With HSE06 hybrid DFT, we obtain for ScAlAs2S8 (P-4) (remark: doubtful: the cell and its end members may not have kept one structure) a formation energy referenced to the I-4 phases of ScAsS4 and AlAsS4 of 7.824 meV/atom. Calculations on Sc3AlAs4S16 (I-4) with DFT-LDA (remark: doubtful: the cell and its end members may not have kept one structure) yield a formation energy referenced to the I-4 phases of ScAsS4 and AlAsS4 of 13.56 meV/atom.